{"compound": "gaseous HfCl4(NCMe)", "system": "name: (acetonitrile)tetrachlorohafnium", "method": "binary-encounter-Bethe (BEB) theory on Hartree-Fock orbitals with an ωB97M-V threshold", "remark": "not checked against measurements; Hartree-Fock's electronic state may differ from DFT's", "kiz (Maxwellian, Te = 2 eV) [m³/s]": 3.6e-16, "kiz (Maxwellian, Te = 3 eV) [m³/s]": 3.6e-15, "kiz (Maxwellian, Te = 5 eV) [m³/s]": 2.7e-14, "kiz (Maxwellian, Te = 10 eV) [m³/s]": 1.5e-13}
{"compound": "gaseous IrH(CO)2", "system": "name: dicarbonylhydridoiridium", "method": "binary-encounter-Bethe (BEB) theory on Hartree-Fock orbitals with an ωB97M-V threshold", "remark": "not checked against measurements; Hartree-Fock's electronic state may differ from DFT's", "kiz (Maxwellian, Te = 2 eV) [m³/s]": 4.6e-16, "kiz (Maxwellian, Te = 3 eV) [m³/s]": 3.1e-15, "kiz (Maxwellian, Te = 5 eV) [m³/s]": 1.7e-14, "kiz (Maxwellian, Te = 10 eV) [m³/s]": 8.2e-14}
{"compound": "gaseous NOI", "system": "name: iodooxonitrogen", "method": "binary-encounter-Bethe (BEB) theory on Hartree-Fock orbitals with an ωB97M-V threshold", "remark": "not checked against measurements", "kiz (Maxwellian, Te = 2 eV) [m³/s]": 4.3e-16, "kiz (Maxwellian, Te = 3 eV) [m³/s]": 3e-15, "kiz (Maxwellian, Te = 5 eV) [m³/s]": 1.6e-14, "kiz (Maxwellian, Te = 10 eV) [m³/s]": 6.8e-14}
{"compound": "gaseous SnCl4(SMe2)", "system": "name: tetrachloro(dimethyl sulfide)tin", "method": "binary-encounter-Bethe (BEB) theory on Hartree-Fock orbitals with an ωB97M-V threshold", "remark": "not checked against measurements", "kiz (Maxwellian, Te = 2 eV) [m³/s]": 3.9e-16, "kiz (Maxwellian, Te = 3 eV) [m³/s]": 3.8e-15, "kiz (Maxwellian, Te = 5 eV) [m³/s]": 2.9e-14, "kiz (Maxwellian, Te = 10 eV) [m³/s]": 1.6e-13}